First-principles data

r2SCAN+rVV10 run on ZnO(0001) (wurtzite, hydroxylated, bridging OH 5.6/nm²), reaction OH* + BuSH → SBu* + H2O (BuSH = butanethiol), in-plane cell area 1.08 nm² (remark: the polar slab has an unscreened field) finished: length of the new Zn-S bond in the product = 2.27 Å